{"formula": "crystalline Si3Ge (P-4m2) with 7.5×10²⁰ cm⁻³ of Se impurities at 6.25% Ge-site occupancy", "case": "ordered alloy, periodic neutral dopants on -42m-symmetry sites, pristine r2SCAN cell", "xc": "r²SCAN", "remark": "not checked against measurements", "mean nearest-neighbour distance of selenium [Å]": 2.550, "displacement of the Se atom from its ideal lattice site [Å]": 0.00, "average nearest-neighbor distance of the replaced atom in the undoped crystal [Å]": 2.396}